Calculated properties

formula; symmetry; case; theory; result
(112) orthorhombic Rh3TiZr2 surface; Immm, No. 71; -; r2SCAN meta-GGA; work function 4.15 eV
monoclinic IrRhCa2O6; P21/c, No. 14; neutral O vacancy (VO); r2SCAN meta-GGA; change of the net moment by a vacancy 0.00 μB
orthorhombic Pb2CaO3; Pnma, No. 62; -; r2SCAN meta-GGA; "shear modulus 18 GPa; Young's modulus 44 GPa"
CsGaS2-mC16; C2/c; -; HSE06 hybrid DFT; theoretical band gap 4.30 eV
tetragonal Al8Cu4Tb; I4/mmm, No. 139; -; r2SCAN, from the Fermi surface; mean plasma frequency 4.44 eV
double perovskite AlSr2SbO6; -; -; HSE06 hybrid DFT; formation energy -2.59 eV per atom
cubic Cd2Nb2O7 (cadmium niobate); Fd-3m, No. 227; neutral Nb vacancy (VNb), niobium chemical potential at its upper limit; r2SCAN meta-GGA; formation energy 13.34 eV
tetragonal Nb7TaSi8O32; I-42m, No. 121; -; r2SCAN meta-GGA; bulk modulus 220 GPa